Simulation summary

PbGe5Se6 [P-62m] by HSE12s -> density of electronic states g(E) within roughly 0.4 eV on either side of the Fermi level 0.094 states/eV per atom
TiIrZnGa intermetallic [F-43m, no. 216], (110) face, t_film = 12.9 Å by r2SCAN meta-GGA -> surface energy 1.63 J/m^2